When CuPt-ordered Ga2PAs (R3m) (-1.5% biaxial strain in the (11-20) plane) is calculated with DFT (PBE), the strain energy is 5.063 meV/atom and the mean in-plane stress σ_∥ (positive = tensile) is -2.387 GPa.